DFT results

Q: What does hybrid DFT (HSE06) give for the HgCu2GeSTe3(010) surface in #8 (thickness t = 4.2 Å)?
A: The VBM depth below vacuum is 5.81 eV.

Q: What does HSE12 give for the TaRb3Se2Po2(110) surface in #42 (thickness t = 12.7 Å)?
A: The computed Eg^dir is 2.513 eV.

Task: estimate the OFR2 result for a neutral strontium antisite on the tantalum site (Sr_Ta) in Sr-Ta-Ir compound SrTaIr in #129 (simulation box of 24 atoms).
Answer: density of electronic states g(E) within roughly 0.4 eV on either side of the Fermi level 0.802 states/eV per atom

Q: What does DFT (PBEsol) give for a substitutional gallium impurity at the aluminum site (Ga_Al) (site 1 of 3) in Sr-Mg-In-Al compound Sr2MgIn3Al4 in #115 (1/16 substitution)?
A: The density of electronic states g(E) within roughly 0.4 eV on either side of the Fermi level is 0.286 states/eV per atom.

Q: What does hybrid DFT (HSE06) give for a substitutional indium impurity at the manganese site (In_Mn) in scandium manganese fluoride (ScMnF5) in #15 (1/4 substitution)?
A: The cell length a is 8.980 Å, the lattice parameter b is 6.643 Å, the cell parameter along the c axis is 7.848 Å, the average distance from the dopant site to its 4 nearest neighbors is 2.195 Å and the change in average atomic volume is 3.981 %.

Q: What does OFR2 give for Sc5SeS5 in #2?
A: The computed bandgap is 0.00 eV.

As measured, PtSe2 (1T, P-3m1) has a band gap of 0.62 eV (film, bilayer, scanning tunneling spectroscopy).
Task: estimate the hybrid DFT (HSE06) result for platinum diselenide in #166.
Answer: computed widest band gap in the vicinity of the Fermi level 0.410 eV and computed highest occupied to lowest unoccupied eigenvalue gap 0.410 eV

Q: What does r2SCAN+D3(BJ)+SOC give for a (11-20) slab of Ag-Au-Pd-Sn compound AgAuPdSn in #156 (thickness t = 9.2 Å) (remark: doubtful: it includes the strain energy of another functional's geometry)?
A: The surface energy per unit area is 0.95 J/m2.

Q: What does AM05 give for strontium palladium phosphide (SrPdP) in #109?
A: The density of electronic states g(E) within roughly 0.4 eV on either side of the Fermi level is 0.446 states/eV per atom.

Q: What does HSE12 give for a (0001) slab of Rh-Pt-Ga compound RhPt2Ga2 in #164 (thickness t = 10.4 Å) (remark: doubtful: it includes the strain energy of another functional's geometry)?
A: The surface energy per unit area is 1.45 J/m2.

Q: What does DFT (r2SCAN) give for a (001) slab of sodium indium sulfide (Na5InS4) in #11 (thickness t = 15.6 Å)?
A: The VBM depth below vacuum is 4.36 eV.

Q: What does DFT (r2SCAN) give for platinum palladium germanide (PtPd2Ge4) in #166?
A: The V/N is 17.5 Å³/atom.